DFT results

Within r2SCAN, HfZrSb (Pnma) is found to have a shear modulus of 53 GPa and a Young's modulus of 140 GPa.

Sc₂Ti₂O₇ (Fd3̄m, cubic) was studied in G₀W₀@r2SCAN, where its theoretical least direct gap by G0W0 with spin-orbit coupling equals 4.18 eV and its theoretical excess of the least direct gap over the band gap by G0W0 with spin-orbit coupling equals 0.03 eV.

Within r2SCAN+rVV10, for the best-conducting or the mean polarisation, Hf₃ZnN (Cmcm, orthorhombic) (remark: above a zero of ε1 at 1.53 eV that is too damped to count) is found to have an energy of the lowest plasmon for the best-conducting or the mean polarisation of 16.91 eV.

CdSbS₂Cl (Pnma, orthorhombic) was studied in a photodiode's simulation (drift-diffusion, with HSE06's gap and carriers and r2SCAN+rVV10's spectrum) (remark: for evenly absorbed light, since the calculation absorbs none), where its photodiode bandwidth equals 1.50 GHz and its saturation current density equals 1662.1 A/cm².

InGeTe₃ (R3̄, rhombohedral) (temperature: 390, grain: 20) was studied in r2SCAN+rVV10, where its lattice thermal conductivity along c at 390 K by the Boltzmann equation in r2SCAN equals 0.56 W/(m K).

PbAl₂Te₄ (P4/nbm, tetragonal) was studied in AMSET without the carriers' screening of phonons (r2SCAN's bands fitted to HSE06's, with spin-orbit coupling), where its share of polar phonons in the pure crystal's scattering of electrons at 600 K equals 99 %, its ratio of the best axis's peak power factor with electrons at 600 K by AMSET to the worst axis's at that doping equals 1.3, its peak power factor with electrons at 600 K by AMSET along the best axis equals 3.8 μW/(cm K²), its conductivity with 10¹⁹ electrons per cm³ at 600 K by AMSET equals 58 S/cm and its mobility with 10¹⁹ electrons per cm³ at 600 K by AMSET equals 36 cm²/(V s).

Within r2SCAN+rVV10, AgMgGaSe₃ (Cm, monoclinic) is found to have a static dielectric constant of 8.9.

TiVN2 (R-3m) was studied in PBEsol, where its bulk modulus equals 323 GPa.

K₄CoMo₃O₁₂ (P1̄, triclinic) was studied in r2SCAN+U, where its formation energy equals -2.08 eV/atom.

Within HSE06, Sc6TeO12 (R-3) is found to have a theoretical band gap of 5.41 eV.

Cu2S (P43212) was studied in r2SCAN's bands fitted to HSE06's (with spin-orbit coupling), where its band gap of the bands used, in HSE06 with spin-orbit coupling equals 1.73 eV.

Within DD-r2SCANH with spin-orbit coupling, CsMgH₃ (R3̄m, rhombohedral) is found to have an excess of the least direct gap over the band gap by DD-r2SCANH of 0.59 eV.

Within r2SCAN, CaTlPb₂ (P4₂/mmc, tetragonal) is found to have a magnetic moment of 0.00 μB/atom.

Within r2SCAN, Sc₂GeTe₄ (C2/m, monoclinic) is found to have an electronic permittivity by r2SCAN of 13.55.

Pb2Sb2Te4S (P-3m1) (temperature: 600, bands: hse06, doping: 19) was studied in r2SCAN's bands fitted to HSE06's (without spin-orbit coupling), where its band gap of the bands used, in HSE06, negative for an overlap equals 0.65 eV.

Ba₃CdNb₂O₉ (barium cadmium niobate) (P3̄m1, trigonal) was studied in r2SCAN, of the electrons alone, at long wavelengths, where its birefringence equals 0.033 and its refractive index equals 2.149.